Calculated properties

| Crystal | Symmetry | System | Functional | Remark | ⁶⁹Ga principal hyperfine coupling constant (smallest in magnitude) [MHz] | ⁶⁹Ga A-tensor eigenvalue of intermediate magnitude [MHz] | ⁶⁹Ga principal hyperfine coupling constant (largest in magnitude) [MHz] |
|---|---|---|---|---|---|---|---|
| wurtzite GaN | P63mc | Ge on N's site, charge +1, spin 1, about C3v symmetry, nucleus: Ga with 4 N at 1.94 to 1.97 Å, 3.69 Å from the atom with the most spin, mean of 6 alike | hybrid DFT (HSE06) | the isotropic part lacks core polarization | -3.71 | -4.24 | -4.66 |
| β-Ga2O3 | C2/m | Ti on Ga's site next to a vacancy of Ga, charge 0, spin 1, on the Ga site with 4 O at a mean 1.84 Å and the Ga site with 4 O at a mean 1.84 Å, about C2h symmetry, nucleus: Ga with 4 O at 1.83 to 1.88 Å, 3.25 Å from the atom with the most spin, mean of 4 alike | hybrid DFT (HSE06) | the isotropic part lacks core polarization | -1.14 | -1.70 | -1.78 |